With PBEsol+D3(BJ), we obtain for Ga2Al2AsP3 (Fmm2) (-1% uniaxial strain along [010]) a calculated energy gap of 1.26 eV.
Calculations on SbBr3 (C2/m, monoclinic) with PBE+D3(BJ) yield a minimum optical phonon frequency ω_min at the Γ point (imaginary modes negative) of 38.41 1/cm.